Calculations on Cd on Si's site in 4H-SiC [P63mc] (on the 2b site with 4 C neighbours at a mean 1.89 Å) with DFT (r2SCAN) yield a nearest-neighbor Cd-C distance (charge state 0) of 2.12 Å, an off-centre displacement of the Cd atom at charge 0 of 0.04 Å, a nearest-neighbor Cd-C distance (charge state -1) of 2.14 Å, an off-centre displacement of the Cd atom at charge -1 of 0.03 Å, a nearest-neighbor Cd-C distance (charge state -2) of 2.16 Å and an off-centre displacement of the Cd atom at charge -2 of 0.01 Å.